Sc4FeCo in #97
functional: OFR2
remark: doubtful: it includes the strain energy of another functional's geometry
formation energy: -0.13 eV per atom